Compound  Symmetry  Case  Method  Remark  Result
AlGa2PSe3  Cm  -  DFT (r2SCAN)  -  E_form -0.73 eV atom⁻¹
ZnAu5  P-62m  -1% [0001] uniaxial strain  DFT (PBEsol)  -  N(E) within ~0.2 eV of E_F 0.278 states/eV per atom; energy relative to the unstrained structure 0.649 meV/atom; σ_uniaxial (tensile > 0) -0.801 GPa
Ge2Hg2STe3  P4/mmm  -  SevenNet-0 (machine-learned potential)  without LO-TO splitting  top zone-centre optical mode 158 cm⁻¹
Co2LiSi  Fm-3m  -  hybrid DFT (HSE06)  -  computed energy gap 0.00 eV
Al8Hf  I4/mmm  -  hybrid DFT (HSE06)  -  lowest zone-centre optic mode frequency (negative when imaginary) 120.3 cm⁻¹
Co2Sn3Pb  Pn-3m  -  PET-OMat-S (machine-learned potential)  -  longitudinal wave velocity of the polycrystalline aggregate 3.544 km/s; polycrystalline shear wave velocity 1.735 km/s; Θ_D (elastic) 211.6 K
AgHg2GaSe2S2  P1  -  TM  -  computed energy gap 0.15 eV
Ti3AlN2  P63/mmc  -  DFT (PBEsol)  -  elastic constant C33 340.1 GPa; elastic constant C44 146.8 GPa; Poisson's ratio ν_H in the Hill approximation 0.211; longitudinal wave velocity of the polycrystalline aggregate 8.860 km/s; polycrystalline shear wave velocity 5.359 km/s; Θ_D (elastic) 777.5 K
TeAsI  P2_1/m  +2.4% equibiaxial strain in (100), other strain components zero  HSE06+D3  -  computed energy gap 1.33 eV
LaCuSb  P63/mmc  on the lattice of LaAuSb  DFT (r2SCAN)  -  N(E) within ~0.4 eV of E_F 0.138 states/eV per atom
IrOs5  Amm2  -  PET-OMat-S (machine-learned potential)  -  V/N 14.4 A^3/atom
Sn4CaSrO10  P1  -  hybrid DFT (HSE06)  -  computed energy gap 3.38 eV